Simulation summary

Task: estimate the transition-state theory on rev-vdW-DF2//r2SCAN+rVV10 (no better than guessing on published processes) result for the initial uptake of GeCl4 with no inhibitor on hydrogen-terminated silicon (100) (2×1, one hydrogen per dimer atom) compared to amorphous SiO2 with 4.1 OH groups per square nanometer (precursor at 10 Pa) (remark: this method missed its lab check on sticking probabilities; first steps on ideal surfaces, not a film's selectivity; one patch of a glass that a learned potential made; the reference surface relaxed to a lower form; the slab has a lower form; this approach missed its lab check on selectivity; uptake on SiO2 may be too high).
Answer: log10 uptake selectivity (rate on H-terminated Si over rate on SiO2) at 400 °C -3.5, log10 uptake selectivity (rate on H-terminated Si over rate on SiO2) at 500 °C -2.8 and log10 uptake selectivity (rate on H-terminated Si over rate on SiO2) at 600 °C -2.2